* (110) B2 TiCo surface (space group Pm-3m), 10.5 Å film: GGA-PBE magnetic moment 0.15 μ_B/atom
* (11-20) Al2CS surface (space group R3m), 3.4 Å film: GGA-PBEsol electron affinity 3.05 eV
* Ta2ScLuO8 (space group C2), V_{Ta}[0] (site 2 of 2), 24-atom cell: GGA-PBE average displacement of first-nearest-neighbor atoms away from the defect site 0.243 Å, max. displacement of host atoms 0.280 Å
* ordered Sc0.5In0.5N (space group P4/mmm): HSE calculated band gap 1.40 eV